Computed values

Task: estimate the DFT (r2SCAN) result for neutral Rh_{Al} (site 1 of 3) in Al5CuRh6 in C2/m (periodic cell with 36 atoms).
Answer: DOS within ~0.4 eV of EF 0.369 states/eV per atom